Calculated properties

a-MoO3 (4.1 OH/nm², model of Mo native oxide) vs. a-HfO2 (6.7 OH/nm²), initial uptake of MoO2Cl2 after the inhibitor butylphosphonic acid (100 Pa; a full layer wherever it stays), precursor at 10 Pa; transition-state theory on optB88-vdW//r2SCAN+rVV10 (no better than guessing on published processes) (remark: r2SCAN+rVV10 missed its lab check on sticking probabilities; first steps on ideal surfaces, not a film's selectivity; one patch of a glass that a learned potential made; this approach missed its lab check on selectivity; uptake on HfO2 is rough; uptake on oxidised Mo is rough); log10 of the uptake rate on oxidised Mo over that on HfO2 (250 °C): 2.6; log10 of the uptake rate on oxidised Mo over that on HfO2 (400 °C): 1.9; log10 of the uptake rate on oxidised Mo over that on HfO2 (550 °C): 1.5